First-principles data

Task: estimate the DFT (r2SCAN) result for Ca3V2O8 (C2/m).
Answer: reciprocal of the direction-averaged inverse hole effective mass 2.353 mₑ

Q: What does EAM (force field) give for FePt4 (No. 87)?
A: The isotropic shear modulus μ (Hill approximation) is 74.38 GPa, the VRH-averaged elastic modulus E is 205.1 GPa, the C11 is 362.6 GPa, the C12 is 231.1 GPa, the C13 is 249.9 GPa and the C33 is 356.1 GPa.

Q: What does SevenNet-l3i5 (machine-learned potential) give for ordered ZrPdCuGa0.5Al0.25In0.25 (No. 121)?
A: The volume is 16.4 Å3/atom.

Task: estimate the DFT (r2SCAN) result for O substituting for N in Ba8AuN2 (P-1) (1 in 6).
Answer: average DOS within approximately ±0.4 eV of the Fermi level 0.875 states/eV per atom

Q: What does DFT (r2SCAN) give for Pd substituting for Nb (3-fold site) in Ba5Nb4O15 (P-3m1) (1 in 4)?
A: The substitution energy is 10.63 eV.

Task: estimate the hybrid DFT (HSE06) result for ordered Na0.5Li0.5VSe1.25S0.75 (No. 8).
Answer: mixing enthalpy with respect to P-3m1 NaLiV2S4 and P-3m1 NaLiV2Se4 13.29 meV atom⁻¹

Task: estimate the rVV10 result for a sheet of Ga3TeSeS (Cm) (2 layers) (remark: doubtful).
Answer: ionization potential 5.11 eV

Task: estimate the hybrid DFT (HSE06) result for the (100) facet of Ta5Mo (No. 12) (t_film = 19.6 Å).
Answer: electron work function 3.76 eV

Q: What does hybrid DFT (HSE06) give for V2MoMn (No. 225)?
A: The average DOS within approximately ±0.4 eV of the Fermi level is 0.517 states/eV per atom.

Q: What does HISS give for the (11-20) facet of Sc4C2F (No. 166) (t_film = 6.6 Å)?
A: The average DOS within approximately ±0.2 eV of the Fermi level is 0.408 states/eV per atom.

Task: estimate the DFT-PBEsol result for the (001) facet of ScSbO4 (No. 14) (t_film = 10.5 Å).
Answer: computed smallest valence-to-conduction band gap at the same k-point 2.050 eV

Q: What does DFT (r2SCAN) give for In6As5Sb (P-4m2)?
A: The computed energy of the lowest unoccupied state relative to the highest occupied state is 0.000 eV.

Task: estimate the SOGGA result for LaRu2SiP (No. 42).
Answer: computed electronic band gap 0.00 eV

Q: What does r²SCAN+D3(BJ) give for Si_C in Y2CBr2 (No. 166) (on 1 of 7 sublattice sites)?
A: The substitution energy is 0.64 eV.

Task: estimate the DFT (r2SCAN) result for Pb3SnS3Se (Cm).
Answer: computed energy of the lowest unoccupied state relative to the highest occupied state 0.162 eV

Task: estimate the DFT (r2SCAN) result for PtAu3Ag4 (No. 2).
Answer: lattice constant a 2.889 Å, lattice constant b 4.953 Å and c 9.937 Å